Calculated properties

r²SCAN+rVV10//rev-vdW-DF2 run on BC* dissociation into B* and C* on Mo(321) (remark: the same calculation in rev-vdW-DF2 missed its lab check; only an estimate, as no saddle converged) finished: energy barrier for the surface reaction from the adsorbed initial state = 0.94 eV
RPBE//rev-vdW-DF2 run on reaction Ru(CH3C(CH)CHC(CH2)CH3)(dmpd)* → Ru(dmpd)* + CH3C(CH)CHC(CH2)CH3* on Ru(0001), dmpd: 2,4-dimethylpentadienyl finished: energy barrier for the surface reaction from the adsorbed initial state = 0.30 eV